Calculated properties

compound	symmetry	method	result
Sr2OBr2	Ibam	r²SCAN	frequency of the highest optical mode at Γ in the computed cell 473.1 cm⁻¹
Ca6Sn2NF	Fm-3m	HSE	frequency of the highest optical mode at Γ in the computed cell 429.8 cm⁻¹
Rb2NaRhI4Br2	C2/m	r²SCAN	frequency of the highest optical mode at Γ in the computed cell 233.9 cm⁻¹; excess enthalpy over a mechanical mixture of P-3m1 Rb2NaRhBr6 and P-3m1 Rb2NaRhI6 0.182 meV per atom
Mg2Zn3S3Se2	Cm	GGA-PBEsol	frequency of the highest optical mode at Γ in the computed cell 356.9 cm⁻¹; excess enthalpy over a mechanical mixture of Cm Zn5S3Se2 and Cm Mg5S3Se2 24.35 meV per atom